First-principles data

We ran r2SCAN on ZrYF7 (space group P2_1) and found that its electron mass (along b) is 2.3 m_e and its electron mass (along a) is 2.4 m_e.